dissociative electron attachment to gas-phase MoCl4 yielding MoCl3⁻ + Cl was studied in B2GP-PLYP-D3(BJ)//ωB97X-D3(BJ) (remark: not checked against measurements), where its thermochemical onset at 0 K equals 1.09 eV.
Within r²SCAN-D4//ωB97X-D3(BJ), free-electron attachment to vapor-phase GaF3(CO) releasing one fluorine atom and leaving GaF2(CO)⁻ as a loosely bound adduct of its fragments (remark: not checked against measurements) is found to have a thermochemical onset at 0 K of 2.64 eV.
dissociative electron attachment to gas-phase NiOCl yielding NiCl⁻ + O was studied in B2GP-PLYP-D3(BJ)//ωB97X-D3(BJ) (remark: not checked against measurements; a ground state's spin is unsure), where its thermochemical onset at 0 K equals 1.94 eV.
Within B2GP-PLYP-D3(BJ)//ωB97X-D3(BJ), dissociative electron attachment to gas-phase LaCl3(C2H4) yielding Cl⁻ and LaCl2(C2H4) (remark: not checked against measurements) is found to have a thermochemical onset at 0 K of 1.32 eV.
Within ωB97M-V//ωB97X-D3(BJ), the gas-phase ion-pair formation e⁻ + MoOCl(OEt) → MoOCl⁻ + OEt⁺ (rearranged) + e⁻ (remark: not checked against measurements; a ground state's spin is unsure) is found to have a thermochemical onset at 0 K of 8.82 eV.
Within ωB97M-V//ωB97X-D3(BJ), the gas-phase dissociative electron attachment e⁻ + Ir(hfac)(C2H4)2 → Ir(C2H4)2 + hfac⁻ (hfac: hexafluoroacetylacetonato) (remark: not checked against measurements) is found to have a thermochemical onset at 0 K of 0.00 eV.
the gas-phase dissociative ionization e⁻ + NMe2Pr → nPr⁺ (rearranged) + NMe2 + 2 e⁻ (parent molecule: N,N-dimethylpropylamine) was studied in PBE0-D3(BJ)//ωB97X-D3(BJ), where its thermochemical onset at 0 K equals 10.32 eV.
the gas-phase dissociative electron attachment e⁻ + CH2CN → CN + CH2⁻ (parent molecule: cyanomethyl radical) was studied in r²SCAN-D4//ωB97X-D3(BJ) (remark: not checked against measurements), where its thermochemical onset at 0 K equals 5.38 eV.
the reaction SiH3(g) + e⁻ → SiH2⁺(g) + H(g) + 2e⁻ was studied in CCSD(T)//ωB97X-D3(BJ) (remark: not checked against measurements), where its thermochemical onset at 0 K equals 12.03 eV.
the PF3⁻ + W DEA channel of gaseous W(PF3) was studied in r²SCAN-D4//ωB97X-D3(BJ) (remark: not checked against measurements; includes a large, rough spin-orbit shift; a ground state's spin is unsure), where its thermochemical onset at 0 K equals 1.25 eV.
Within r²SCAN-D4//ωB97X-D3(BJ), the gas-phase dissociative electron attachment e⁻ + MoO(Me-amd)2 → MoO(Me-amd)⁻ + Me-amd (Me-amd: N,N'-dimethylacetamidinato) (remark: not checked against measurements; a ground state's spin is unsure) is found to have a thermochemical onset at 0 K of 4.11 eV.
dissociative electron capture by gaseous GaH(PH3) to form the GaH⁻ anion and neutral PH3 was studied in B2GP-PLYP-D3(BJ)//ωB97X-D3(BJ) (remark: not checked against measurements), where its thermochemical onset at 0 K equals 0.19 eV.
the gas-phase dissociative electron attachment e⁻ + Hnacnac → CH3NHCCHC(CH3)NCH3 + CH3⁻ (parent molecule: N,N'-dimethyl-2,4-pentanediimine (enamine)) was studied in PBE0-D3(BJ)//ωB97X-D3(BJ) (remark: not checked against measurements), where its thermochemical onset at 0 K equals 4.30 eV.
the gas-phase ion-pair formation e⁻ + S(O)H2 → S(O)H⁺ + H⁻ + e⁻ was studied in PBE0-D3(BJ)//ωB97X-D3(BJ) (remark: not checked against measurements), where its thermochemical onset at 0 K equals 11.93 eV.
Within ωB97M-V//ωB97X-D3(BJ), the gas-phase ion-pair formation e⁻ + GaH2(SiMe3) → GaH2⁻ + SiMe3⁺ + e⁻ (remark: not checked against measurements) is found to have a thermochemical onset at 0 K of 7.85 eV.
the gas-phase ion-pair process e⁻ + Ni(OAc)2 → Ni(OAc)⁺ + OAc⁻ + e⁻ was studied in PBE0-D3(BJ)//ωB97X-D3(BJ) (remark: not checked against measurements; a ground state's spin is unsure), where its thermochemical onset at 0 K equals 8.89 eV.
Within r²SCAN-D4//ωB97X-D3(BJ), the gas-phase dissociative electron attachment e⁻ + isoprene → CH3C(CH2)CCH2 + H⁻ (parent molecule: 2-methyl-1,3-butadiene) (remark: not checked against measurements) is found to have a thermochemical onset at 0 K of 3.31 eV.
Within PBE0-D3(BJ)//ωB97X-D3(BJ), the gas-phase dissociative electron attachment e⁻ + NbCl4(SMe) → NbCl4 + SMe⁻ (remark: not checked against measurements) is found to have a thermochemical onset at 0 K of 0.37 eV.
Within B2GP-PLYP-D3(BJ)//ωB97X-D3(BJ), IrF(g) + e⁻ → Ir(g) + F⁻(g) (remark: not checked against measurements; includes a large, rough spin-orbit shift) is found to have a thermochemical onset at 0 K of 0.64 eV.
Within B2GP-PLYP-D3(BJ)//ωB97X-D3(BJ), electron-impact production of O⁺ from gaseous BeO with neutral Be and 2 free electrons in the final state (remark: not checked against measurements) is found to have a thermochemical onset at 0 K of 18.20 eV.
Within ωB97M-V//ωB97X-D3(BJ), the gas-phase dissociative ionization e⁻ + ReO3Me → ReO3⁺ + CH3 + 2 e⁻ (remark: not checked against measurements; unsure, as CCSD(T) disagrees) is found to have a thermochemical onset at 0 K of 14.20 eV.
Within B2GP-PLYP-D3(BJ)//ωB97X-D3(BJ), the gas-phase ion-pair formation e⁻ + AsH2(OMe) → AsH(OMe)⁺ + H⁻ + e⁻ (remark: not checked against measurements) is found to have a thermochemical onset at 0 K of 10.24 eV.
the gas-phase ion-pair formation e⁻ + ZrCpH2 → ZrCpH⁺ + H⁻ + e⁻ was studied in PBE0-D3(BJ)//ωB97X-D3(BJ) (remark: not checked against measurements), where its thermochemical onset at 0 K equals 8.21 eV.
the gas-phase dissociative ionization e⁻ + IrHF → IrF + H⁺ + 2 e⁻ was studied in ωB97M-V//ωB97X-D3(BJ) (remark: not checked against measurements; includes a large, rough spin-orbit shift; a ground state's spin is unsure), where its thermochemical onset at 0 K equals 16.30 eV.
Within r²SCAN-D4//ωB97X-D3(BJ), the gas-phase dissociative ionization e⁻ + ZrCl2(OtBu) → ZrCl(OtBu)⁺ + Cl + 2 e⁻ (remark: not checked against measurements) is found to have a thermochemical onset at 0 K of 11.60 eV.
Within PBE0-D3(BJ)//ωB97X-D3(BJ), NiPr2⁻ formation from AlH2(NiPr2) by gas-phase DEA with loss of neutral AlH2 (remark: not checked against measurements) is found to have a thermochemical onset at 0 K of 3.13 eV.
Within r²SCAN-D4//ωB97X-D3(BJ), the gas-phase dissociative ionization e⁻ + RhCl(CO) → Rh(CO)⁺ + Cl + 2 e⁻ (remark: not checked against measurements; a ground state's spin is unsure) is found to have a thermochemical onset at 0 K of 11.48 eV.
Within PBE0-D3(BJ)//ωB97X-D3(BJ), dissociative electron attachment to gas-phase SbF2 yielding SbF⁻ + F (remark: not checked against measurements) is found to have a thermochemical onset at 0 K of 3.13 eV.
gas-phase dissociative electron capture by [ZrF4(py)] producing [ZrF4]⁻ and neutral pyridine (py: pyridine) was studied in r²SCAN-D4//ωB97X-D3(BJ) (remark: not checked against measurements), where its thermochemical onset at 0 K equals 0.47 eV.
Within CCSD(T)//ωB97X-D3(BJ), the gas-phase dissociative electron attachment e⁻ + Ge(OH)4 → Ge(OH)3⁻ + OH (remark: not checked against measurements) is found to have a thermochemical onset at 0 K of 2.09 eV.
the gas-phase dissociative ionization e⁻ + GeHMe2 → GeHMe + CH3⁺ + 2 e⁻ was studied in CCSD(T)//ωB97X-D3(BJ) (remark: not checked against measurements), where its thermochemical onset at 0 K equals 11.92 eV.
the gas-phase dissociative electron attachment e⁻ + HfI2 → HfI + I⁻ was studied in r²SCAN-D4//ωB97X-D3(BJ) (remark: not checked against measurements), where its thermochemical onset at 0 K equals 0.96 eV.